DFT results

Hf-Ta-Fe compound HfTaFe4 (space group F-43m), neutral V_Ta, periodic cell with 24 atoms by r2SCAN -> average outward displacement of the defect's nearest neighbors -0.019 Å, maximum change in position of a host atom 0.229 Å